AM05 run on Mg4Sc5Rh (space group P4/mmm), (101) surface, 9.6 Å film (remark: doubtful: it includes the strain energy of another functional's geometry) finished: specific surface energy = 1.43 J m-2